Computed values

Within HSE06 on r2SCAN geometries, a Ga atom (bonded to 4 O; 2.74 Å from the defect) at an O vacancy holding two H (charge +2; as one H on metal and a hydroxyl; the missing O was bonded to 2 Ga and 1 Zn; nearest metals Ga at 1.8 Å, Zn at 2.2 Å, Ga at 2.9 Å, Zn at 3.1 Å and Ga at 3.2 Å) in amorphous Ga-Zn oxide (Ga:Zn = 1:1) (remark: such values missed their lab check; a learned potential made the glass) is found to have a quadrupole coupling C_Q of ⁷¹Ga of 10.0 MHz.
Within a collision-limit estimate on CCSD(T)//PBE0-D3(BJ), the gas-phase reaction TiCp(OMe)3 → Ti(OMe)3 + Cp (remark: not checked against measurements) is found to have a log10 of an upper bound on the high-pressure rate constant in s⁻¹ (200 °C) of -12.7, a log10 of an upper bound on the high-pressure rate constant in s⁻¹ (300 °C) of -6.8 and a log10 of an upper bound on the high-pressure rate constant in s⁻¹ (400 °C) of -2.7.
Ti(0001) with one Ti atom 4.5 Å below the surface replaced by Ni was studied in rev-vdW-DF2 (remark: this method missed its lab check on pure metals; magnetic, but relaxed without spin), where its substitution energy (Ni taken from ferromagnetic solid Ni, Ti returned to solid Ti) equals -0.27 eV.
An O atom (bonded to 1 In, 1 Ga and 1 Zn; 2.72 Å from the defect) at an O vacancy with one H 3.3 Å away (charge -1; as H on metal; the missing O was bonded to 3 In and 1 Zn; the metals nearest to the vacant site are In at 1.7 Å, In at 2.1 Å, In at 2.5 Å, In at 2.7 Å and Zn at 3.7 Å) in amorphous oxide with a metal composition of In:Ga:Zn = 3:1:2 was studied in HSE06 on r2SCAN geometries (remark: such values missed their lab check; a learned potential made the glass; it may ionize in a larger cell; metals trap two of the electrons, and in HSE06 such forms are almost never as stable as charge +1), where its quadrupole coupling C_Q of ¹⁷O equals 5.74 MHz.
surface decomposition of CH₃CHCH₂* to CH₃CCH₂* + H* on the Al termination of NiAl(100) was studied in r2SCAN+rVV10//rev-vdW-DF2 (remark: not checked against measurements), where its reaction energy (each species adsorbed separately) equals 0.08 eV.
Within r2SCAN+rVV10, polar orthorhombic (Pca21) ZrO2 with In on 6.25% of the cation sites and compensating vacancies on 1.56% of the O sites (clamped to the polar phase's (111) plane at 0% biaxial strain, in its own lowest orientation, one quasi-random Zr30In2O63 cell) is found to have an effective coordination number of In of 6.2, a mean bond length of In of 2.186 Å, an effective coordination number of Zr of 6.7, a mean bond length of Zr of 2.144 Å, an effective coordination number of O of 3.4 and a mean bond length of O of 2.145 Å.
Ga replacing B at the coherent twin interface with (111) twin plane in boron phosphide (BP) (F4̄3m, No. 216) (rotational twin, charge state 0) was studied in HSE06 on r2SCAN geometries (VASP) (remark: not checked against measurements), where its segregation energy (on the site nearest the fault plane, negative if bound) equals -0.117 eV.
Interstitial vanadium diffusion in titanium diboride (TiB₂) (P6/mmm, No. 191) was studied in PBEsol on r2SCAN geometries (remark: not checked against measurements), where its migration barrier (within the (001) plane) equals 0.83 eV and its migration barrier (in all three dimensions) equals 2.50 eV.
Within TASK, H-decorated B_Si near the interface of SiO₂ on Si(001), interface model 3 (3.5 Å from interface 1 on the Si side) (remark: one site in one model; one charge is only metastable; its depth differs with its charge; the same calculation in HSE06 missed its lab check) is found to have a transition level above valence band of Si (-1/-2) of 1.39 eV.
Dissolved Sc in MoN (Pnma) (rich limits set by the pure elements or spontaneous vacancies, ignoring other compounds) was studied in RPBE on r2SCAN geometries (remark: the same calculation in r2SCAN missed its lab check; the perfect host can distort, which makes this less sure; this route is in doubt), where its equilibrium activation energy of diffusion by Mo vacancies, from its most stable site (Mo-rich) equals 2.95 eV and its equilibrium activation energy of diffusion by Mo vacancies, from its most stable site (N-rich) equals 2.51 eV.
molybdenum phosphide (MoP) (P6̄m2, No. 187) (WC structure, sheared on the (101̄0) plane in the [1̄21̄0] direction, all other stresses zero) was studied in RPBE, where its true shear stress (at 1.4% shear strain) equals 1.51 GPa, its true shear stress (at 3.5% shear strain) equals 3.73 GPa, its true shear stress (at 7% shear strain) equals 7.22 GPa, its true shear stress (at 10.5% shear strain) equals 10.2 GPa, its true shear stress (at 14% shear strain) equals 12.6 GPa and its true shear stress (at 17.5% shear strain) equals 14.2 GPa.
The etch step (*Ge)(*GeH)GeF2 + HF(g) + H2O(g) → (*GeH)GeF3 + *GeH + H2O(g) (HF breaking the Ge-Ge back bond, with H2O as the proton's relay; once the site has reacted with 1 HF) on Ge(110):H (1 H per top Ge) (periodic slab with a lateral area of 1.36 nm²) was studied in rev-vdW-DF2//r2SCAN+rVV10 (remark: not checked against measurements; other bonds change too), where its reaction energy (from the separated reactants to the separated products) equals 0.59 eV and its reaction energy (from the separated reactants to the adsorbed products, before desorption) equals 0.29 eV.